Calculated properties

- interstitial H in amorphous InGaZnO4 of low density (4.75 g/cm³), 168-atom sample no. 1: DD-PBE0 + transition-state theory with r²SCAN prefactors (remark: a learned potential made the glass; the activation energy is too high, to judge by measurements) log10 of the defect diffusion coefficient in cm²/s at 100 °C, with the Fermi level at the CBM and trapping at charge -1 -25.0, log10 of the defect diffusion coefficient in cm²/s at 200 °C, with the Fermi level at the CBM and trapping at charge -1 -19.8, log10 of the defect diffusion coefficient in cm²/s at 300 °C, with the Fermi level at the CBM and trapping at charge -1 -16.3, log10 of the defect diffusion coefficient in cm²/s at 400 °C, with the Fermi level at the CBM and trapping at charge -1 -13.9